Calculated properties

PbMgCs2 [#63], neutral interstitial helium atom (He_i), 32-atom simulation cell, with respect to the elemental phases / r²SCAN / formation energy 0.49 eV
BeZn2Se2Te [P3m1], neutral Zn-on-Te antisite, 24-atom cell, from the pure elements / WC (remark: doubtful: it includes the strain energy of another functional's geometry) / formation energy 4.11 eV
Ta2ZrC3 [#15], neutral interstitial hydrogen atom (H_i), 36-atom simulation cell, with respect to the elemental phases / PET-MAD-S 1.6 (machine-learned potential) / formation energy 1.38 eV
SnSi7C8 [#5], neutral missing silicon atom (v_Si) (site 4 of 4), 48-atom simulation cell, with respect to the elemental phases / PBEsol / formation energy 8.06 eV
Mn3Fe6CoPt2 [Pmm2], neutral Mn vacancy (site 1 of 3), 48-atom cell, from the pure elements / PET-OMat-S (machine-learned potential) / formation energy 1.72 eV
BeK4As2 [#166], neutral missing potassium atom (v_K) (4-fold site), 49-atom simulation cell, with respect to the elemental phases / SevenNet-l3i5 (machine-learned potential) / formation energy 0.94 eV
K4Cu2AsSb [Amm2], neutral K interstitial, 32-atom cell, from the pure elements / PBEsol / formation energy 1.75 eV
AlGa5Sc2 [#55], neutral missing scandium atom (v_Sc), 32-atom simulation cell, with respect to the elemental phases / PET-MAD-S 1.6 (machine-learned potential) / formation energy 2.45 eV
RhRb3F6 [#2], neutral missing rubidium atom (v_Rb) (7-fold site), 30-atom simulation cell, with respect to the elemental phases / r2SCAN+D3(BJ) / formation energy 3.96 eV
PdCoSi4 [#166], neutral silicon-on-cobalt antisite defect (Si_Co), 24-atom simulation cell, with respect to the elemental phases / rSCAN (remark: doubtful: it includes the strain energy of another functional's geometry) / formation energy 3.75 eV
Al4CN2O [#121], neutral carbon-on-nitrogen antisite defect (C_N), 40-atom simulation cell, with respect to the elemental phases / r2SCAN+D3(BJ) / formation energy 4.56 eV
ZrSrTeO6 [#149], neutral zirconium self-interstitial (Zr_i), 27-atom simulation cell, with respect to the elemental phases / PBEsol / formation energy -4.27 eV
In3Pd12W [#123], neutral missing palladium atom (v_Pd) (site 4 of 5), 32-atom simulation cell, with respect to the elemental phases / SevenNet-0 (machine-learned potential) / formation energy 1.67 eV
Ru2PtGa3 [P4/mmm], neutral Pt vacancy, 24-atom cell, from the pure elements / PET-OMAD-S (machine-learned potential) / formation energy 1.15 eV
AuNi3Sb8 [#148], neutral nickel-on-antimony antisite defect (Ni_Sb) (next to 3 Ni and 1 Sb), 48-atom simulation cell, with respect to the elemental phases / r²SCAN / formation energy 2.39 eV
Zn2Ga3Al6 [R-3m], neutral Zn vacancy, 44-atom cell, from the pure elements / PBEsol / formation energy 0.50 eV
PdBaTe [#187], neutral missing barium atom (v_Ba) (site 2 of 2), 36-atom simulation cell, with respect to the elemental phases / HSE06 (remark: doubtful: it includes the strain energy of another functional's geometry) / formation energy 4.07 eV
BeGePAs [#9], neutral germanium-on-arsenic antisite defect (Ge_As), 40-atom simulation cell, with respect to the elemental phases / r²SCAN / formation energy 1.49 eV
NiBa3Sb2O9 [#164], neutral missing barium atom (v_Ba) (site 1 of 2), 30-atom simulation cell, with respect to the elemental phases / WC (remark: doubtful: it includes the strain energy of another functional's geometry) / formation energy 9.02 eV
BiSb5Se3Te6 [P3m1], neutral Se-on-Te antisite (site 5 of 6), 45-atom cell, from the pure elements / MS-B86bl (remark: doubtful: it includes the strain energy of another functional's geometry) / formation energy -0.08 eV
Sr4SnP [P4/mmm], neutral Sn-on-P antisite, 24-atom cell, from the pure elements / r2SCAN+SOC (remark: doubtful: it includes the strain energy of another functional's geometry) / formation energy 1.11 eV
AuMnO3 [#11], neutral missing oxygen atom (v_O) (next to 1 Au and 2 Mn), 30-atom simulation cell, with respect to the elemental phases / r2SCAN+rVV10 (remark: not the ground state) / formation energy 2.84 eV
SnCuAg2Se4 [#121], neutral silver-on-tin antisite defect (Ag_Sn), 32-atom simulation cell, with respect to the elemental phases / r2SCAN+SOC (remark: doubtful: it includes the strain energy of another functional's geometry) / formation energy 2.13 eV
Si5Ge4Sn [#8], neutral missing germanium atom (v_Ge) (next to 1 Ge, 2 Si and 1 Sn), 30-atom simulation cell, with respect to the elemental phases / HSE06 (remark: doubtful: it includes the strain energy of another functional's geometry) / formation energy 2.42 eV
Pb3Zr2TiO9 [Amm2], neutral Zr vacancy, 30-atom cell, from the pure elements / PET-MAD-S 1.6+D3(BJ) (machine-learned potential) / formation energy 14.58 eV
CoMo5Ta6 [#71], neutral interstitial carbon atom (C_i), 24-atom simulation cell, with respect to the elemental phases / r2SCAN+rVV10 / formation energy -0.01 eV
Al4CuMo [#139], neutral missing molybdenum atom (v_Mo), 24-atom simulation cell, with respect to the elemental phases / r²SCAN / formation energy 3.89 eV
Ga4InBAs6 [#115], neutral missing arsenic atom (v_As) (next to 4 Ga), 24-atom simulation cell, with respect to the elemental phases / r2SCAN+rVV10 / formation energy 3.36 eV
Mo2Ta [#123], neutral missing molybdenum atom (v_Mo) (next to 10 Mo and 4 Ta), in the tantalum-rich limit, using a cell of 24 atoms / PET-OMat-S (machine-learned potential) / formation energy 3.15 eV
CuAg3 [#129], neutral copper self-interstitial (Cu_i), in the copper-rich limit, using a cell of 32 atoms / r²SCAN / formation energy 2.30 eV
Co2Ga2Sn [P-3m1], neutral Ga-on-Co antisite, 30-atom cell, from the pure elements / PBEsol / formation energy 0.64 eV
Mn7CdO12 [Im-3], neutral Cd-on-Mn antisite (6-fold site), 40-atom cell, from the pure elements / r2SCAN+rVV10 (remark: doubtful: it includes the strain energy of another functional's geometry) / formation energy 2.90 eV